Computed values

We ran r2SCAN with HSE06 band edges on a P interstitial defect (Pᵢ) in beta-Si₃N₄ (remark: a lower state may be missing) and found that its ZPL for capture of a valence-band hole (initial charge state -1) is 3.21 eV, its reorganization energy for hole capture by the q = -1 defect is 0.78 eV, its mean phonon energy ħω for hole capture at q = -1 is 74 meV, its Huang–Rhys factor S (lower bound, hole capture, q = -1) is 10.5, its classical nonradiative hole-trapping barrier (defect charge -1 before capture) is 1.90 eV and its spectral width of the emission at T = 300 K (h⁺ capture, initial q = -1) is 0.60 eV.
When the gas-phase reaction NH3 + SiH(NH2)3 → H2 + Si(NH2)4 (second reactant: a molecular model of a hydride on nitride; surface modeled: silicon nitride) is calculated with ωB97X-D3(BJ), the reaction entropy ΔS_r (298 K, 1 bar) is -49.9 J/(mol K) and the ΔZPE_rxn is -14.4 kJ mol⁻¹.
We ran r2SCAN+rVV10 on single-layer WS₂ stacked on polar single-layer Al₂Se₃ with the α-In₂Se₃ structure (2×2 on √3×√3 cells, rotated by 30°, the polar layer strained to fit, as the polar layer's dipole switches from away from WS2 to toward it) (remark: not checked against measurements) and found that its ΔE is 0.36 meV/Å², its change in the vacuum-to-vacuum electrostatic potential difference, Δ(φ_above − φ_below) is 3.975 V, its ΔVBO (WS₂ VBM − polar-layer VBM) is -1.878 eV, its CBO change (WS₂ minus polar layer) is -1.971 eV and its change in the site-averaged electrostatic potential difference (WS₂ minus polar layer) is 1.972 V.
When acid hydrolysis of the Si–N bond in the silicon nitride cluster model Si(NH₂)₂F-NHSiH₃ by H₃O⁺ in aqueous solution (3 additional explicit water molecules, 1 M etchant, associative mechanism) is calculated with ωB97M-V/C-PCM//B3LYP-D4 (remark: this method missed its lab check; in ωB97M-V/SMD it lies below a neighboring minimum, so is no barrier from that side), the TS3 Gibbs energy vs. free reactants (2 H transfers, 25 °C) is -16.2 kJ mol⁻¹.
When the 11 O atoms (those within 4 Å of the defect) at an O vacancy (charge 0; the missing O was bonded to 2 In and 2 Zn; nearest metals Zn at 1.7 Å, In at 2.0 Å, Zn at 2.3 Å, In at 2.5 Å and In at 3.2 Å) in a-InGaZnO (In:Ga:Zn = 3:1:2) is calculated with DFT (r2SCAN) (remark: not checked against measurements; a learned potential made the glass; it may ionize in a larger cell), the average initial-state O 1s BE shift vs. the same atoms in the defect-free cell is 0.13 eV.
When bis(ethylcyclopentadienyl)ruthenium adsorbed on a full inhibitor layer of pivalic acid (bound by tBuCOOH → C5H9O2* + ½ H2; 3.8 per nm²), less one molecule per cell, on clean (0001) surface of ruthenium (1.57 nm² supercell, gas pressure 10 Pa) is calculated with transition-state theory on optB88-vdW//r2SCAN+rVV10 (remark: not checked against measurements; the inhibitors move aside, over an unknown barrier; with estimated vibrations), the common logarithm of the fraction of sites occupied by the intact molecule at equilibrium at 250 °C, disregarding reactions is -7.4.
We ran DFT (r2SCAN) on an O atom (bonded to 3 In and 1 Zn; 2.95 Å from the defect) at an O vacancy holding one H (charge +1; as H on metal; the missing O was bonded to 1 Ga and 2 Zn; nearest metals Zn at 1.7 Å, Zn at 1.8 Å, Ga at 2.6 Å, Zn at 3.1 Å and Ga at 3.2 Å) in a-InGaZnO (In:Ga:Zn = 1:1:2) (remark: not checked against measurements; a learned potential made the glass; without the cell's charged background, about 0.2 eV higher per unit of positive charge; with the core hole its sign may differ) and found that its initial-state O 1s core-level binding energy shift relative to the O average in the defect-free film is -0.35 eV and its O 1s binding energy shift in the initial-state approximation, relative to the same atom without the defect is 0.14 eV.
When Cu substituting for Si (CuSi) in 3C-SiC [F-43m, no. 216] (minimum-energy configuration at every charge state) is calculated with hybrid DFT (HSE06) (remark: the spin is unsure; not checked against measurements), the shift of the defect formation energy on -1.5% hydrostatic volume change, q = +1, Fermi level pinned at the valence band maximum is 64 meV, the shift of the defect formation energy on +1.5% hydrostatic volume change, q = +1, Fermi level pinned at the valence band maximum is -65 meV, the formation energy shift for q = +1 at E_F = E_V under -2% in-plane biaxial strain on (001), energetically preferred orientation is 101 meV, the formation energy shift for q = +1 at E_F = E_V under +2% in-plane biaxial strain on (001), energetically preferred orientation is -67 meV, the change in defect formation energy at -1% strain under uniaxial stress along [110] for charge state +1, most favorable orientation, Fermi level at the VBM is 52 meV and the change in defect formation energy at +1% strain under uniaxial stress along [110] for charge state +1, most favorable orientation, Fermi level at the VBM is -17 meV.
We ran PBEsol + transition-state theory with r2SCAN vibrations on Al–Zr vacancy pair in Al3 Zr1 [I4/mmm, no. 139] (tetragonal D0₂₃ phase, Pearson symbol tI16) (remark: the same calculation in r2SCAN missed its lab check on diffusion in compounds; a lower path may exist) and found that its log10 of the defect diffusion coefficient along the c axis in cm²/s at 300 °C is -24.2.
We ran LAK on r2SCAN geometries on an O atom (neighbours Ga at 2.05 Å (which has 5 O), In at 2.08 Å (5 O), In at 2.14 Å (4 O); 2.84 Å from the defect) at an O vacancy (charge +1; the missing O was bonded to 3 In; nearest metals In at 1.9 Å, In at 2.2 Å, In at 2.3 Å, Ga at 3.0 Å and Zn at 3.1 Å) in a-InGaZnO (In:Ga:Zn = 4:2:3) (remark: not checked against measurements; a learned potential made the glass; it may ionize in a larger cell; this form is never the stable one in HSE06) and found that its contact hyperfine parameter for O-17 is -48.8 MHz, its ¹⁷O hyperfine principal value (smallest in magnitude) is -38.5 MHz, its ¹⁷O hyperfine coupling A_yy (intermediate-magnitude principal value) is -38.8 MHz and its ¹⁷O hyperfine principal value (largest in magnitude) is -69.2 MHz.
When a full inhibitor layer of hexamethyldisilazane (bound by SiMe3(NHSiMe3) + H* → SiC3H9* + SiC3H11N) on amorphous SiO₂ with 4.1×10¹⁴ OH/cm² (1.45 nm² surface unit cell, packing density 2.8 molecules/nm²) is calculated with r2SCAN+rVV10 (remark: one patch of a glass that a learned potential made; the slab has a lower form), the highest occupied level of the slab relative to vacuum is -6.93 eV and the lowest unoccupied state of the slab, referenced to vacuum is -1.22 eV.
When a Ga atom (bonded to 5 O; 2.91 Å from the defect) at interstitial H (charge -1; as a hydroxyl; nearest metals Ga at 2.4 Å, Zn at 2.6 Å, Zn at 2.6 Å, In at 2.8 Å and Ga at 2.9 Å) in a-InGaZnO (In:Ga:Zn = 2:2:1) is calculated with DFT (r2SCAN) (remark: such values missed their lab check; a learned potential made the glass; it may ionize in a larger cell; metals trap two of the electrons, and in HSE06 such forms are almost never as stable as charge +1), the ⁷¹Ga quadrupole coupling C_Q (eQV_zz/h) is -9.8 MHz and the EFG asymmetry parameter η is 0.48.